Within GGA-PBE, a two-dimensional crystal of HfZrSeS2O3 (remark: doubtful: the cell and its end members may not have kept one structure) is found to have an energy of mixing from HfZrSeS5 and HfZrSeO5 as such sheets of 117.7 meV/atom.